First-principles data

CrBr2Cl, sheet / HSE06 / ionisation energy 7.6 eV
CsPbCl3 (space group Amm2) / PBEsol+D3(BJ) (remark: doubtful: it includes the strain energy of another functional's geometry) / E_f -1.6 eV atom⁻¹
Al1 As1 In1 Sb1 (110) surface (space group P222₁, No. 17), 13.1 Å thin film / LDA / CBM depth below vacuum 4.3 eV
Cd6 Se5 Te1 (space group P1, No. 1), neutral V_Cd defect (site 6 of 6), relative to the pure elements, supercell of 24 atoms / MACE-MPA-0 (machine-learned potential) / formation enthalpy 2.1 eV
fcc Ir (space group Fm-3m), neutral N interstitial, 27-atom cell, from the pure elements / r²SCAN / formation enthalpy 3.5 eV
ordered Ga₀.₅Al₀.₅P (space group R3m, No. 160), Ge_P defect (next to 3 Al and 1 Ga), -2.4% (0001) biaxial strain ({111} of the parent cubic lattice), 1 out of 16 replaced / GGA-PBEsol / a 3.765 Å / c-axis length 38.60 Å / average distance from the dopant site to its 4 nearest neighbors 2.407 Å / volume change per atom 0.893 %
Cu1 Ga1 I4 (space group C2/m, No. 12), sheet, N = 3 layers / PBE+D3(BJ) / work function φ 5.0 eV
ordered Ge₁.₅Si₁.₅N₄ (space group R3, No. 146) / HSEsol / calculated largest energy gap near the Fermi level 4.751 eV / calculated energy of the lowest unoccupied state relative to the highest occupied state 4.751 eV